Simulation summary

According to HSE06+D3(BJ), InSiTe2S in C2 has an electron effective mass of 0.32 electron masses.
At the r2SCAN level, MoNbZr in I4mm shows a lattice constant a of 3.298 Å, a lattice constant c of 10.28 Å, a density of 8.318 g/cm³ and a mean distance to the nearest neighbour of 2.789 Å.
According to r2SCAN, SnGe in P-6m2 ([0001] axis strained uniaxially by -3%) has a density of states within about 0.2 eV of the Fermi level of 0.040 states/eV per atom, an energy relative to the unstrained cell of 10.52 meV/atom and a uniaxial stress, positive in tension of -3.825 GPa.
According to MACE-MPA-0 (machine-learned potential), NiFe3Mn4 in Fmm2 has a formation energy of 0.0 eV per atom.